[r2SCAN meta-GGA] SnGe in P21, (001) surface, 15.1 Å film, hydrogen-capped: electron affinity χ = 4.22 eV
[r2SCAN meta-GGA] Ni2SrGe2 (101) surface in I4/mmm, no. 139, 15.3 Å film: mean nearest-neighbor separation = 2.454 Å, slab thickness d between the centres of the outermost atoms = 14.34 Å, minimum interatomic distance = 2.255 Å
[r2SCAN-L] BaSiF6 (110) surface in Fm-3m, no. 225, 15.1 Å film: electron affinity χ = 1.82 eV
[HSE06 hybrid DFT] SnInZn2Ba (100) surface in P4/nmm, no. 129, 4.6 Å film (remark: doubtful: it includes the strain energy of another functional's geometry): surface energy γ = 0.72 J m⁻²
[r2SCAN meta-GGA] In3NiCa3Ge2 (10-10) surface in P-62m, no. 189, 18.9 Å film: surface energy γ = 0.98 J m⁻²
[HSE06 hybrid DFT] Al12V in Im-3, no. 204: computed electronic band gap = 0.00 eV
[rev-vdW-DF2] γ-InSe, two-dimensional (2D) nanosheet, 2 layers: ionisation energy = 5.83 eV
[r2SCAN+D3(BJ)] ordered GaSe0.75S0.25 in C2/m, no. 12, two-dimensional (2D) nanosheet, 3 layers (remark: doubtful): electron affinity χ = 3.70 eV
[HSE06 hybrid DFT] Ag3SiTe4 (100) surface in I-42m, no. 121, 9.2 Å film (remark: doubtful): D(E) averaged from about 0.2 eV below to about 0.2 eV above E_F = 0.180 states/eV per atom
[r2SCAN meta-GGA] Hf3Nb3TiC7 in Cm, neutral Nb-on-Hf antisite (site 3 of 3), 42-atom cell: D(E) averaged from about 0.4 eV below to about 0.4 eV above E_F = 0.256 states/eV per atom
[MS1] SiTe in C2, no. 5, two-dimensional (2D) nanosheet, 1 layer: electron affinity χ = 3.36 eV
[HSE06 hybrid DFT] Cr2La2CSi2 in I4/mmm, no. 139, neutral V_La, 35-atom cell: D(E) averaged from about 0.4 eV below to about 0.4 eV above E_F = 0.326 states/eV per atom
[r2SCAN meta-GGA] ordered In0.25Al0.75P0.5Sb0.5 (11-20) surface in P3m1, no. 156, 8.3 Å film: computed electronic band gap = 1.55 eV
[r2SCAN meta-GGA] Pb3SnSe4 in Pmn21, neutral Sn-on-Se antisite (site 2 of 3), 32-atom cell: average outward relaxation of the first-neighbor shell around the defect = 0.013 Å, maximum host-atom displacement = 0.375 Å
[PET-OMAD-S (machine-learned potential)] Au5YLa4 (110) surface in P4/mmm, no. 123, 5.2 Å film: surface energy γ = 0.72 J m⁻²
[HSE06 hybrid DFT] Ir3B2 in Fdd2, no. 43, neutral He_i, 30-atom cell: D(E) averaged from about 0.4 eV below to about 0.4 eV above E_F = 0.348 states/eV per atom
[MEAM (force field)] CoMn3 (110) surface in Fm-3m, no. 225, 6.0 Å film: surface energy γ = 1.63 J m⁻²
[DFT (PBEsol)] Ga5InP2As4 in Pm, no. 6: electron effective mass m* = 0.04 m0
[PBEsol+D3(BJ)] RbSe in P31m, Bi substituting for Se (site 2 of 2), 1 in 18 (remark: doubtful: it includes the strain energy of another functional's geometry): substitution energy E_sub = 2.12 eV
[PET-OMAD-S (machine-learned potential)] Hf3RhPd2Al3 in P-62m: lowest optical phonon frequency at Γ (imaginary shown as negative) = 97.99 cm^-1
[r2SCAN+D4] Bi2MgO4 (010) surface in C2/m, no. 12, 5.0 Å film: ionisation energy = 5.12 eV
[r2SCAN+SOC] SnAg3Mg3 in P6_3/m, no. 176, neutral V_Mg, 28-atom cell, from the pure elements (remark: doubtful: it includes the strain energy of another functional's geometry): formation energy = 0.69 eV
[DFT (PBEsol)] RaI2Br2 in P1, no. 1: formation energy from the elements = -1.40 eV per atom
[DFT (PBEsol)] Ti4TaGe3 in I4/mcm, neutral Ti vacancy, 32-atom cell: D(E) averaged from about 0.4 eV below to about 0.4 eV above E_F = 0.830 states/eV per atom